Vacancy-trapped hydrogen in W (Pm3̄n) (energetically most favorable W site, H adjacent to 4 W) was studied in r²SCAN, where its shortest H-W distance equals 1.97 Å and its distance of H from the nearest ideal W site (a vacated one) equals 1.47 Å.